DFT results

r2SCAN-D4//ωB97X-D3(BJ) gives the gas-phase dissociative ionization e⁻ + Rh(OMe) → Rh + OCH3⁺ (rearranged) + 2 e⁻ (remark: not checked against measurements; a ground state's spin is unsure; an atom's spin-orbit lowering may be too small) a thermochemical threshold energy at 0 K of 9.96 eV.

B2GP-PLYP-D3(BJ)//ωB97X-D3(BJ) gives the gas-phase dissociative ionization e⁻ + GeEtCl3 → GeEtCl2 + Cl⁺ + 2 e⁻ (remark: not checked against measurements) a thermochemical threshold energy at 0 K of 16.88 eV.

PBE0-D3(BJ)//ωB97X-D3(BJ) predicts that the gas-phase electron-impact dissociative ionization AlCl(NCO) + e⁻ → NCO⁺ + AlCl + 2e⁻ (remark: not checked against measurements) has a thermochemical threshold energy at 0 K of 14.97 eV.

r2SCAN-D4//ωB97X-D3(BJ) predicts that the dissociative attachment reaction e⁻ + [GaBr3]2(g) → GaBr3⁻(g) + GaBr3(g) (remark: not checked against measurements) has a thermochemical threshold energy at 0 K of -1.21 eV.